DFT results

crystal & space group & functional & remark & density [g/cm³] \\
\hline
CaMgSi$_2$P$_4$ & I-4 & r2SCAN & elastically unstable & 2.39 \\
La2Pd3PtSn4 & P-4m2 & r2SCAN & - & 9.25 \\
Bi14MoO24 & P1 & r2SCAN & - & 8.50 \\
Pd$_2$AgZn$_5$ & I4/mmm & r2SCAN & elastically unstable & 9.32 \\